Computed values

At the DFT (LDA) level, Sr2CaHg3 (P-3m1) (remark: doubtful: it includes the strain energy of another functional's geometry) shows an energy of mixing from SrHg and CaHg in the Pm-3m structure of 13.51 meV/atom.